Ru(dmbd)(CO)3 adsorbed on Al-terminated RuAl(100) precovered with 22.3 Ru per nm² (1.61 nm² cell, dmbd: 2,3-dimethylbutadiene) was studied in rev-vdW-DF2 (remark: this method missed its lab check on clean surfaces; an adsorbed state may be short-lived; it may split as it lands; the search may have missed a lower arrangement of the layer), where its adsorption energy E_ads (negative = bound) equals -5.43 eV. Within r²SCAN ΔSCF on r²SCAN+rVV10 geometries, a surface O atom (bonded to H and Al, and to Al of the adsorbate; donating an H bond to O; level with the adsorbate-free surface's top heavy atom) beside intact adsorbed AlMe2Cl on AlN(10-10) slab with each top Al terminated by a single OH and each top N by a single H (coverage 1.08 per nm²) (remark: its lab check passed, but had no case like this; the surface is metastable, as it has a lower form) is found to have an O 1s core ionization energy (relative to the vacuum level of the surface with no adsorbate, calibrated using one experimental peak) of 537.20 eV. Within ωB97M-V/SMD//B3LYP-D4, the third transition state in the aqueous cleavage of the Si-O bond of SiF3-OTi(OH)3 (a cluster model of a silicate of Ti) by water (helped by H3PO4) (3 further explicit waters, etchant at 1 mol/L, associative path; at this point: Si-O forms) is found to have a Wiberg bond order between the central Si and the leaving O of 0.60, a central Si atomic charge (IAO) of 2.00 e, an IAO charge q(O) of the leaving atom of -0.77 e and a Wiberg bond index of the forming Si–O bond of 0.04. Within r²SCAN-D4//rev-vdW-DF2, solid Dy(C17H29)2(BH4) (C17H29 has SMILES CC(C)(C)c1cc(C(C)(C)C)[c-](C(C)(C)C)c1) (molecular crystal, space group C2/c, 2 formula units per primitive cell) (remark: the same calculation in rev-vdW-DF2 missed its lab check on differences between like compounds) is found to have a vibrationless sublimation energy Δ_subE at 0 K of 135.7 kJ mol⁻¹, a ΔH_sub(298 K) estimated as ΔE_static − 2RT of 130.7 kJ mol⁻¹ and a DFT-D4 dispersion term in the electronic sublimation energy of 104.9 kJ mol⁻¹. An O atom (bonded to 1 Ga and 3 Zn at 1.83 to 2.04 Å) in amorphous Ga-Zn oxide (Ga:Zn = 2:1) (defect-free, quenched sample 6) was studied in HSE06 on r²SCAN geometries (remark: such values missed their lab check; a learned potential made the glass), where its ¹⁷O quadrupolar coupling constant C_Q equals -2.64 MHz. Within HSE06 ΔSCF on r²SCAN geometries, a Ga atom (with a share of the trapped electrons; neighbours O at 1.90, 1.94 and 2.01 Å; H at 2.07 Å; nearest metal Ga at 2.49 Å; 1.44 Å from the defect) at an O vacancy holding one H (charge -1; as H on metal; the missing O was bonded to 3 Ga; nearest metals Ga at 1.4 Å, Ga at 1.7 Å, Ga at 2.1 Å, Ga at 3.1 Å and Ga at 3.5 Å) in Ga2O3 in the amorphous phase (remark: not checked against measurements; a learned potential made the glass; metals trap two of the electrons; without the cell's charged background, about 0.2 eV higher per unit of positive charge) is found to have a core-electron binding energy shift ΔCEBE of Ga 2p from the Ga mean in the defect-free film of -0.85 eV. One impact of a neutral 5 eV H atom on 1L-WSe2 (incident along the normal, aimed at a point 0.1 Å from the highest W atom, on a line that passes 1.84 Å from Se at the top and 1.87 Å from Se at the top, slab at 0 K) was studied in r²SCAN molecular dynamics (remark: not checked against measurements; the error in the total energy is over a tenth of the energy lost; one trajectory, not a mean), where its outgoing kinetic energy of the scattered hydrogen projectile equals 4.82 eV and its scattered H energy normalized to its incident energy equals 96.3 %. Within RPBE//rev-vdW-DF2, CH3OH(a) → CH2OH(a) + H(a) on Ru(10-15) precovered with 1.2 2,4-dimethylpentadienyl/nm² (1.69 nm² cell, dmpd: 2,4-dimethylpentadienyl) (remark: not checked against measurements) is found to have an energy change of the surface reaction, each species adsorbed on its own of -0.24 eV. The reaction N-H* + Zr(MeCp)2Me(OMe) → N-Zr(MeCp)2(OMe)* + CH4 (first ligand exchange) on β-phase Si3N4(0001) at coverages of 6.0 NH2 nm⁻² and 6.0 NH nm⁻² (1.50 nm² cell) was studied in RPBE//r²SCAN+rVV10 (remark: r2SCAN+rVV10 missed its lab check on barriers), where its activation energy from the adsorbed state equals 2.38 eV, its energy of the activated complex with the isolated reactants taken as zero equals 2.80 eV, its Ea,rev (from adsorbed products) equals 2.19 eV and its overall activation energy (maximum energy increase from any state to any later state, including desorption) equals 2.80 eV. A vanadium substitutional on Zr in monoclinic zirconia (P2_1/c) (charge -2, spin 3/2, about C1 symmetry, nucleus: O with 3 Zr at 2.11 to 2.21 Å and 1 V at 2.21 Å, 2.21 Å from the atom with the most spin) was studied in HSE06, where its oxygen-17 hyperfine interaction tensor eigenvalue closest to zero equals 1.18 MHz, its intermediate-magnitude principal value of the ¹⁷O hyperfine tensor equals 1.54 MHz, its oxygen-17 hyperfine interaction tensor eigenvalue farthest from zero equals 2.24 MHz and its core-polarization contribution to the ¹⁷O isotropic hyperfine coupling constant equals 0.14 MHz. The Cl interstitial in WN (tungsten mononitride) (Pm-3m) (most stable site, Cl takes a site of N and pushes that atom out, Cl next to 4 W and 8 N, host N displaced off the lattice sites, Cl taken from HCl with release of H2) was studied in r²SCAN (remark: not checked against measurements; the lowest interstitial has a host atom off its site, which may take a high barrier to reach; in the undisturbed crystal it would dissolve less, bind to vacancies much more strongly and perhaps move faster), where its E_sol (no ZPE) equals 3.97 eV and its dissolution energy including zero-point vibrational energy equals 3.98 eV. the gas-phase reaction Ti(CF3)(OMe)3 → Ti(OMe)3 + CF3 was studied in a collision-limit estimate on r²SCAN-D4//PBE0-D3(BJ) (remark: not checked against measurements), where its upper limit of log10 k∞ (k∞ in s⁻¹) at 200 °C equals -8.5, its upper limit of log10 k∞ (k∞ in s⁻¹) at 300 °C equals -3.5 and its upper limit of log10 k∞ (k∞ in s⁻¹) at 400 °C equals 0.0. an O vacancy with 2 N in place of 2 O beside it near the interface of amorphous La2O3 on amorphous SiO2 (0.5 Å into the amorphous La2O3 from interface 1) was studied in HISS (remark: one site in one model; a metastable level in HSE06; involves a charge at which the stack's own anions bond to each other; the same calculation in HSE06 missed its lab check), where its thermodynamic charge-state transition energy (+2/+1) measured from the valence band top of amorphous La2O3 equals 2.27 eV. Within HSE06 on r²SCAN geometries, C interstitial at the vacancy-type Frank partial in Si (silicon) (Fd-3m) (Burgers vector 1/3⟨111⟩, line along ⟨110⟩, fault plane (111), core structure: 5/7 ring, with every atom fourfold, one defect per 15.4 Å of line) (remark: the same calculation in r2SCAN missed its lab check) is found to have a segregation energy to the dislocation for charge state 0, sign chosen so that positive means attraction of 2.72 eV. An O atom (bonded to 3 In and 2 Zn at 2.09 to 2.32 Å) in a-In-Zn-O (cation ratio In:Zn = 1:1) (defect-free, quenched sample 6) was studied in r²SCAN (remark: such values missed their lab check; a learned potential made the glass), where its ¹⁷O quadrupolar coupling constant C_Q equals 1.02 MHz and its electric field gradient asymmetry parameter equals 0.82. Within optB88-vdW//rev-vdW-DF2, the reaction Rh(cod)(Cp)* → Rh(Cp)* + cod* on Rh(211) (cod: 1,5-cyclooctadiene) (remark: the same calculation in rev-vdW-DF2 missed its lab check; an adsorbate's ring lies on the surface, and has nearly left its metal; DFT didn't follow the whole path) is found to have an intrinsic activation energy of the surface step, from the adsorbed reactant of 0.37 eV. An O atom (bonded to 2 Si at 1.61 to 1.64 Å with an angle of 152°; 3.4 Å from the defect's centre; 0.6 Å into the amorphous Si4O5N2 from the interface) at an O vacancy with added H (charge +1; 0.1 Å into the Si from the interface) in a stack of Si(001)–Si4O5N2 interface was studied in r²SCAN ΔSCF on HSE06 geometries (remark: atoms' shifts narrowly missed their lab check; one small model of the interface), where its O 1s core-electron binding energy shift (ΔCEBE), zeroed at the interior average of the amorphous Si4O5N2 film without the defect equals -0.13 eV. the gas-phase dissociative ionization e⁻ + CoH(cod) → Co(cod)⁺ + H + 2 e⁻ (cod: 1,5-cyclooctadiene) was studied in r²SCAN-D4//ωB97X-D3(BJ) (remark: not checked against measurements; the double hybrid and the other functionals disagree; a ground state's spin is unsure), where its thermochemical reaction threshold ΔE(0 K) equals 8.14 eV. A F substitutional on O in alpha-quartz germanium dioxide (net spin 1 μB at charge 0 and 0 μB at charge -1, in a metastable form at charge 0) was studied in HISS (remark: one charge is never the lowest (negative U); it has rearranged away from the named sites; this method missed its lab check), where its E(0/−1) - E_VBM equals 4.54 eV and its E_CBM - E(0/−1) equals 2.38 eV. Within LDA on rescaled PBEsol geometries, the [11-2]-oriented open step on the titanium-terminated (111) face of TiN (titanium nitride) (Fm-3m) (unreconstructed, one layer high, from the vicinal (153) surface with terraces 4.5 Å wide, second lowest-energy edge termination in PBEsol at midway chemical potentials, whose least coordinated atom is Ti with 2 neighbours, stoichiometric) (remark: such dipoles came out smaller than the few measured ones) is found to have a step dipole per period along the edge (positive values lower the work function) of 0.884 D. Within PBEsol, the band of the umbrella of CH3 bonded to C (mixed with the C-C stretch of CH2 bonded to C and Ru; scissor of CH2 bonded to C and Ru; the lower in wavenumber of 2 such; one mode per cell) at the reacting site after the step Ru(dmbd)(CO)3 → Ru(dmbd)(CO)2* + CO* (dmbd = 2,3-dimethylbutadiene) on pristine Mo(110) (1.1 nm² cell) (remark: not checked against measurements; the product may have lower forms) is found to have an infrared intensity I⊥ (per cell, field perpendicular to the surface plane) of 0.0 km/mol. Ge dangling bond back-bonded to two Ge and one O near the Al2O3/Ge(001) interface (0.3 Å into the Ge from interface 2, the lower (001) face of Ge against Al2O3, total charge 0, reaction: Ge-H → bare Ge + H on a nearby anion) was studied in r²SCAN + transition-state theory with a kT/h prefactor (remark: one path at one site in one model; not checked against measurements), where its log10 of the zero-point-energy-corrected forward reaction frequency in Hz (s⁻¹) at 125 °C equals 8.0 and its log10 of the zero-point-energy-corrected forward reaction frequency in Hz (s⁻¹) at 400 °C equals 10.3. Within PBEsol, the band of the antisymmetric N-H stretch of weakly hydrogen-bonded NH2 bonded to Ga (4 modes per cell) at the reacting site before the step N-H* + HfCl4 → N-HfCl3* + HCl on (NH2 + H)/GaN(10-10) at full coverage (one NH2 atop each surface Ga, one H atop each surface N) (1.0 nm² cell) is found to have a bond length averaged over the stretching bonds of 1.027 Å. acetylacetone (enol) adsorbed on bare tetragonal W2N(001), of the β-Mo2N type (coverage 0.68 per nm², intact) was studied in r²SCAN+rVV10 (remark: the surface is metastable, as it has a lower form), where its shortest bond from adsorbate C to surface W equals 2.22 Å, its shortest bond from adsorbate O to surface W equals 2.04 Å, its largest change in d(C–O) from the free to the adsorbed molecule equals 0.209 Å, its largest change in carbon-carbon bond length on adsorption equals 0.118 Å and its largest change in d(O–H) from the free to the adsorbed molecule equals -0.027 Å.